Calculated properties

[PBEsol + SOC] CuAu3 in Pm-3m, #221: electron phonon coupling lambda = 0.21, three lowest branches share of lambda = 44 %, superconducting temperature = 0.00 K, superconducting temperature anisotropic = 0.00 K, Sommerfeld coefficient with phonon enhancement = 3.6 mJ/(K² mol of formula units), states of both spins at Fermi level = 0.32 per eV per atom
[r2SCAN] Sc3SnB in Pm-3m: electron phonon coupling lambda = 0.16, three lowest branches share of lambda = 6 %, superconducting temperature = 0.00 K, superconducting temperature anisotropic = 0.00 K, Sommerfeld coefficient with phonon enhancement = 3.7 mJ/(K² mol of formula units), states of both spins at Fermi level = 0.27 per eV per atom
[PBEsol] D019 Fe3Ge in P63/mmc: electron phonon coupling lambda (carriers by spin, minority) = 0.47, transport electron phonon coupling (carriers by spin, minority) = 0.46
[r2SCAN] DyZn2 in Imma, #74: electron phonon coupling lambda = 0.49, three lowest branches share of lambda = 31 %, superconducting temperature without 4f moments = 0.75 K, superconducting temperature anisotropic without 4f moments = 0.78 K, superconducting temperature by McMillan's formula without 4f moments = 0.84 K, superconducting temperature by Allen and Dynes formula without 4f moments = 0.86 K